First-principles data

Calculations on ZnMgLa₆ in I4/mmm, No. 139 with r²SCAN yield a distance between the nearest lanthanum and magnesium atoms of 3.33 Å, a distance between the nearest lanthanum and zinc atoms of 3.33 Å and a smallest lanthanum–lanthanum separation d_min of 3.75 Å.

With r²SCAN, we obtain for PdNb₂Ti in P4mm, No. 99 a smallest niobium–niobium separation d_min of 2.78 Å, a distance between the nearest titanium and niobium atoms of 2.78 Å and a distance between the nearest titanium and palladium atoms of 2.79 Å.

With r²SCAN, we obtain for AlPtFeHf in F4̄3m, No. 216 a distance between the nearest iron and aluminum atoms of 2.71 Å, a distance between the nearest hafnium and iron atoms of 2.71 Å and a distance between the nearest hafnium and platinum atoms of 2.71 Å.

Calculations on U₃ScRb₄S₈ in R3̄m, No. 166 with r2SCAN+rVV10 yield a distance between the nearest scandium and sulfur atoms of 2.68 Å, a distance between the nearest uranium and sulfur atoms of 2.80 Å and a distance between the nearest rubidium and sulfur atoms of 3.27 Å.